DFT results

| Formula | Symmetry | Case | Method | Remark | Result |
|---|---|---|---|---|---|
| hafnium carbide (HfC) | Fm3̄m | substitutional Sn impurity at the C site | optB86b-vdW on r2SCAN geometries | not checked against measurements | Sn impurity formation energy, referenced to bulk Sn and diamond 6.67 eV |
| vitreous TiO₂ | - | one N2 molecule, at one cell's bottleneck, in a ring of 7 Ti and 7 O atoms, centred 0.75 Å from the nearest atom of the undisturbed glass, closest contact N to O 2.07 Å | PBE0-D3(BJ) on r2SCAN+rVV10 geometries | not checked against measurements; a learned potential made the glass; bonds of the glass change; a lower path may be missing | E_a for permeation (highest transition state on the easiest route through the glass vs. the free gas) 4.01 eV; E_TS − E_min for diffusion (TS: highest point of the easiest path through the glass, min: lowest-energy site) 2.79 eV |
| the gas-phase oxidative addition Ru(CH2CHCHCH2)(CO)2 + CH3CH2I → Ru(CH2CHCHCH2)(C2H5)I(CO)2 | - | - | PW6B95-D3(BJ)//ωB97X-D3(BJ) | the same calculation in ωB97M-V missed its lab check on transition metals' reaction enthalpies; the path may end in a higher isomer of the product | ΔH of reaction at 298 K -86.1 kJ mol⁻¹ |
| amorphous phase of In-Ga-Zn-O with 1:1:4 cation stoichiometry | - | Zn atom (bonded to 5 O; 2.59 Å from the defect) at an O vacancy holding two H (charge +2; as one H on metal and a hydroxyl; the missing O was bonded to 2 In and 2 Zn; nearest metals In at 1.9 Å, Zn at 2.1 Å, Zn at 2.2 Å, Ga at 3.1 Å and In at 3.2 Å) | HSE06 on r2SCAN geometries | such values missed their lab check; a learned potential made the glass | C_Q (e²qQ/h) of ⁶⁷Zn 17.7 MHz |
| vitreous ZrSiO₄ | - | one Kr atom, at one cell's bottleneck, in a ring of 1 Zr, 6 Si and 7 O atoms, centred 1.67 Å from the nearest atom of the undisturbed glass, closest contact Kr to O 2.67 Å | transition-state theory on r2SCAN+rVV10 | not checked against measurements; a learned potential made the glass; uncertain by an order of magnitude or more; a real film may be far more permeable | decimal logarithm of the permeability P (mol m⁻¹ s⁻¹ Pa⁻¹) of that simulation cell in the dilute-gas limit at 25 °C -66.6; decimal logarithm of the permeability P (mol m⁻¹ s⁻¹ Pa⁻¹) of that simulation cell in the dilute-gas limit at 200 °C -47.4; decimal logarithm of the permeability P (mol m⁻¹ s⁻¹ Pa⁻¹) of that simulation cell in the dilute-gas limit at 400 °C -37.6; decimal logarithm of the permeability P (mol m⁻¹ s⁻¹ Pa⁻¹) of that simulation cell in the dilute-gas limit at 900 °C -27.8 |
| ordered Mg₀.₂₅Zn₀.₇₅Se | P4̄3m | substitutional Pd impurity at the Mg site, alloy with an ordered atomic arrangement | r2SCAN | - | Bader charge on Pd for defect charge state q = 0 0.31 e; Bader charge on Pd for defect charge state q = -1 0.15 e |
| amorphous ternary oxide containing indium and zinc in a mole ratio of 1 to 2 | - | O atom (bonded to 1 In and 3 Zn; 3.39 Å from the defect) at an O vacancy (charge 0; the missing O was bonded to 1 In and 3 Zn; nearest metals Zn at 1.7 Å, Zn at 1.8 Å, In at 2.2 Å, Zn at 2.7 Å and In at 3.0 Å) | LAK on r2SCAN geometries | such values missed their lab check; a learned potential made the glass; it may ionize in a larger cell; includes a lasting rearrangement of the glass; the sign means little, as η is near 1 | oxygen-17 quadrupolar coupling C_Q 1.94 MHz |
| alpha-aluminum oxide | - | substitutional C impurity at the Al site neighboring a substitutional Mg impurity at the Al site, charge +3, spin 3/2, about C1 symmetry, nucleus: O with 3 Al at 1.86 to 2.00 Å, 2.77 Å from the atom with the most spin | PBEsol on HSE06 geometries | the ground state is unsure | ¹⁷O Fermi contact term -9.54 MHz; uniaxial hyperfine constant b of the oxygen-17 nucleus (A∥ = a + 2b) -27.4 MHz; oxygen-17 quadrupole coupling constant (QCC) -7.05 MHz; Voronoi spin population of the atom 0.559 electrons |
| hexagonal boron nitride | - | interstitial Cu | r2SCAN+rVV10 with HSE06 band edges | a lower state may be missing; such peaks were too low in GaN | emission maximum assuming radiative hole capture by a center of charge 0 2.98 eV |
| Ta₂AlC | P6₃/mmc | vacancy-assisted Y migration, initial configuration Y on Al site plus V(Al), ground-state pair has Y shifted to the Ta site | r2SCAN | this method missed its lab check; an upper bound; diffusion in real samples may be far faster | diffusion activation energy at the equilibrium vacancy concentration, bulk Al reference 3.74 eV |
| a 6-atom Fe cluster on bare NiAl(110) | - | lowest heaped or upright form | r2SCAN+rVV10 | - | shortest Fe-Fe bond length in the cluster 2.35 Å; nearest-neighbour distance to surface Ni 2.37 Å; net Bader charge of the cluster -0.24 e; net spin magnetisation of the cluster by Hirshfeld partitioning 19.0 μ_B; cluster/support interaction energy with the isolated cluster kept at its adsorbed geometry (positive for attraction) 11.40 eV |
| vitreous TiSi₂O₆ | - | reaction Si-O + H2O → Si-OH + H-O of one molecule with one Si-O bond, for one 1.66 Å Si–O bond chosen for a low-energy transition state, attacked Si bonded to 4 O, leaving O bonded to 1 Si and 1 Ti with a bond angle of 142° | r2SCAN on r2SCAN+rVV10 geometries | the same calculation in r2SCAN+rVV10 missed its lab check on reaction energies; a learned potential made the glass; other bonds change too; the search is unsure in glasses with a metal; counted from a lower form of the glass | energy change on reaction, starting from the free gas and the gas-free glass (negative when favoured) -0.53 eV |
| antiparallel heterostructure with CdI₂-type ZnBr₂ as the upper layer and SnS₂ as the lower layer, AbC AcB stacked | - | stacking sequence read from the bottom up, capital letters denote anions, lattice-matched by strain | rev-vdW-DF2 with spin-orbit coupling | not checked against measurements | valence-band maximum (VBM) aligned to the vacuum above the slab (at a fraction 0.28 of the Γ→M line) -6.848 eV; proportion of the valence-band-edge state localised in layer 1 from the bottom 94 %; proportion of the valence-band-edge state localised in layer 2 from the bottom 6 %; CBM at M vs. vacuum (top surface) -5.338 eV; contribution of layer 1 from the bottom to the conduction band minimum 97 %; contribution of layer 2 from the bottom to the conduction band minimum 3 % |
| antipolar o-Hf₀.₅Zr₀.₅O₂ (Pbca) with uncompensated V_O on 1.56% of O sites | - | epitaxially strained to the (111) plane of the polar phase at +2% biaxial strain, in its own lowest-energy orientation, single Hf₁₆Zr₁₆O₆₃ SQS | r2SCAN | not checked against measurements | pseudocubic short-axis length 5.080 Å; median of the three pseudocubic lattice parameters 5.111 Å; longest pseudocubic lattice parameter 5.297 Å |
| 4-atom Fe cluster on the bare, p(2×2)-reconstructed Si(100) surface with buckled dimers | - | lowest-energy structure found, unreacted with the surface | r2SCAN+rVV10 | this method missed its lab check; an atom lies within the surface; may include a change of the surface itself; the lowest form lies wholly beneath the top layer; includes a change of depth between the clusters; the intact adatom is only metastable; rests on an intact structure that is metastable against reacting with the surface; its magnetic state differs between methods; the flat form isn't level | detachment energy of one atom to an isolated adatom 0.57 eV |
| shorted MIM capacitor with a wurtzite AlN(0001) dielectric and Ni(001) electrodes | - | 8 cation layers, fcc nickel pseudomorphic to the film, single ferroelectric domain, abrupt junctions | LDA on r2SCAN+rVV10 geometries | the same calculation in r2SCAN+rVV10 missed its lab check; the electrode is strained by up to 5.8%; includes any change in the interface's bonding | ΔΦ_B for electrons (P away from electrode − P toward electrode) -0.08 eV |
| clean (111)-oriented Cu₂O surface | - | surface Cu atom (bonded to O, and to O of the adsorbate; 0.6 Å below the adsorbate-free surface's top heavy atom) beside reacted MeSO3H (split into CH3O3S (on Cu) and H (on O)), surface coverage 0.81 nm⁻² | HSE06 ΔSCF on r2SCAN+rVV10 geometries | its lab check passed, but had no case like this; another termination may be more stable; the surface is metastable, as it has a lower form; includes a rearrangement of the slab; its calibration, in a metal, may not carry over; other products may be lower; less sure for a transition metal in a compound | Cu 2p3/2 BE (vs. E_vac of the adsorbate-free surface, one-point calibration to experiment) 937.67 eV |
| Ta2C | P-3m1 | Zr migration by the vacancy mechanism, on Ta's site, paired with a vacancy of Ta | optB86b-vdW on r2SCAN geometries | not checked against measurements; activation energies built on it missed their lab check | barrier to migration parallel to the (001) plane 3.47 eV; upper limit on the migration energy for diffusion in all three dimensions 5.93 eV; maximum saddle-point energy of the dopant-moving jumps, with the lowest dopant–vacancy pair as zero 3.47 eV |
| tetragonal STO | - | substitutional Tc impurity at the Ti site, charge +1, spin 1, about C1 symmetry, nucleus: O with 2 Ti at 1.87 to 2.04 Å and 2 Sr at 2.73 Å, 4.37 Å from the atom with the most spin, mean of 2 alike | r2SCAN on HSE06 geometries | some of the distortion may be the host's own; in a test radical the isotropic part was over 25% off the all-electron value | ¹⁷O Fermi contact term -0.79 MHz; uniaxial hyperfine constant b of the oxygen-17 nucleus (A∥ = a + 2b) -0.66 MHz |
| Au solute at the bcc Mo Σ5 (001) twist grain boundary | - | preferred segregation site, areal solute density 1/0.99 nm⁻² | r2SCAN | - | d_min(Au-Mo) at the Au solute 2.58 Å; Bader charge on the Au solute atom -1.17 e; V_Vor(Au solute) 17.0 Å³ |
| gallium arsenide (GaAs) | - | As antisite on the Ga site neighboring a Ga antisite on the As site, charge -1, spin 1/2, about C3v symmetry, nucleus: As with 3 Ga at 2.46 Å and 1 As at 2.52 Å, with the most spin, mean of 3 alike | PBEsol on HSE06 geometries | this charge is never the stable one | quadrupole coupling constant e²qQ/h of ⁷⁵As 88.7 MHz; Voronoi spin population of the atom 0.116 electrons |
| barium fluoride (BaF₂) | Fm3̄m | mode I cleavage on (100), fluorite-type structure, symmetric cut through a split atomic plane, F-terminated on both sides | r2SCAN+rVV10 on r2SCAN geometries | not checked against measurements; this cut was chosen for its relaxed work, and a flat one may break fewer bonds | unrelaxed cleavage energy (total for both faces) 2.26 J m⁻²; ideal cleavage strength (rigid separation, estimated at the opening where the r2SCAN stress peaks) 13.1 GPa |
| the transition state of the gas-phase protolysis Nb(CH3O)Cl4 + CH3OH → Nb(CH3O)2Cl3 + HCl | - | singlet path | ωB97X-D3(BJ) | - | length of the developing hydrogen–chlorine bond 1.41 Å; BO_Mayer(H–Cl) of the forming bond 0.70 |
| bare cubic TaN(100), distorted | - | surface N atom (bonded to 5 Ta, and to Ga of the adsorbate; 0.5 Å below the adsorbate-free surface's top heavy atom) beside intact adsorbed GaMe3, coverage 0.65 per nm² | r2SCAN ΔSCF on r2SCAN+rVV10 geometries | its lab check passed, but had no case like this; the thin slab distorts; the surface is metastable, as it has a lower form; the slab is probably too thin, so it may be 0.4 eV off | BE(N 1s) relative to the Fermi edge with single-line experimental calibration 397.70 eV; ΔBE(N 1s) vs. the substrate peak -0.72 eV; N 1s initial-state shift vs. the substrate line -0.73 eV; final-state component of the N 1s CLS (referenced to the substrate line) 0.01 eV |
| a-HfO₂ with 6.7 OH/nm² | - | reaction O-H* + O-HfCl3* → (O)2HfCl2* + HCl (later ligand exchange; following O-H* + HfCl4 → O-HfCl3* + HCl; the grafted Hf is bonded to one O and one OH of the surface), 1.19 nm² supercell | ωB97M-V//r2SCAN+rVV10 | not checked against measurements; one patch of a glass that a learned potential made | reaction energy to infinitely separated products (best site among those sampled) 0.93 eV |
| purple plague (AuAl₂) | Fm3̄m | He bound to the Al vacancy, He in V_Al (7 Al, 6 Au nearby), solution energy with vacancy formation, μ_He = He gas, μ_Al = elemental Al | PBEsol on rescaled r2SCAN geometries | not checked against measurements; a site further from the vacancy may bind it more | heat of solution without zero-point correction 2.87 eV; solution energy including r2SCAN zero-point energy 2.95 eV |
| magnesium oxide (MgO) | - | substitutional Pd impurity at the Mg site, defects of charge +2 at 1 × 10²⁰ cm⁻³, no scattering by free electrons or holes | r2SCAN + T-matrix and Boltzmann transport | this method missed its lab check on dopants that give free carriers; the defect's scattering is probably a little low | loss of lattice thermal conductivity (LTC) at 300 K 26 %; excess thermal resistivity at 300 K 6.4 m K/kW |
| gas-phase formation of Si(CH₃)₃(OCH₂CH₃) and CH₄ from Si(CH₃)₄ and CH₃CH₂OH by protonolysis | - | - | ωB97X-D3(BJ) | - | first reactant's reacting Si–C bond length 1.88 Å; first-reactant Mayer bond order for the Si–C bond that undergoes reaction 1.12; Si Hirshfeld charge (first reactant) 0.39 e; bond distance d(H–O) (reactant 2, reacting bond) 0.96 Å; H–O Mayer bond order in the second reactant (reacting bond) 0.98 |
| rock-salt SrO supercell with 4 of its 16 Sr atoms replaced by Ba | - | single SQS realization, relaxed to zero stress then held at constant strain, P1 symmetry, a ≤ b ≤ c in the pseudocubic frame, monodomain state at 0 K | r2SCAN+rVV10 with PBEsol's Born charges and ε∞ | this method missed its lab check | lowest principal static dielectric constant 23.5; middle principal value of the diagonalised static permittivity tensor 24.0; largest eigenvalue of the static dielectric tensor 26.2 |
| amorphous In-Ga-Zn oxide (In:Ga:Zn = 1:4:1) | - | O atom (neighbours Ga at 1.90 Å (which has 4 O), Ga at 1.91 Å (5 O), In at 2.18 Å (5 O)), defect-free, quenched sample 5, 1 eV broadening, energy scale calibrated to ZnO's measured peak | r2SCAN with a full core hole | such values missed their lab check; a learned potential made the glass | oxygen K-edge XAS onset (0.25 Mb cross-section threshold) 532.25 eV; centroid energy of the O K-edge absorption spectrum between 528 and 548 eV 538.56 eV; photon energy of the 1st of 3 absorption maxima at the oxygen K edge 534.4 eV; absorption peak position E_peak at the O K edge (peak 2 of 3) 536.8 eV; O K-edge XANES peak position (peak 3 of 3) 540.7 eV |
| elementary step *CH₃CH₂OH → *CH₃CH₂O + *H on Rh(111) in the presence of 1.9 adsorbed MeCp per nm² | - | supercell area of 1.57 nm² | r2SCAN+rVV10//rev-vdW-DF2 | the same calculation in rev-vdW-DF2 missed its lab check on clean surfaces' barriers; the slab's lower magnetic state isn't used | activation energy (E_a) relative to the adsorbed reactant state 0.65 eV; E_TS − E(separately adsorbed products) 0.93 eV |
| isolated Sb adatom on Al(111) at an A step (square microfacet) | - | - | transition-state theory on r2SCAN+rVV10 | this method missed its lab check on barriers | k_edge per path for hopping along the step foot (T = 25 °C) 280000 s⁻¹; k_edge per path for hopping along the step foot (T = 100 °C) 6.6e+06 s⁻¹; k_edge per path for hopping along the step foot (T = 250 °C) 2.5e+08 s⁻¹; k_edge per path for hopping along the step foot (T = 400 °C) 1.8e+09 s⁻¹ |